Simulation summary

When antifluorite Mg2Sn (Fm-3m) is calculated with LDA (remark: doubtful), the DOS near EF (about ±0.2 eV) is 0.086 states/eV per atom.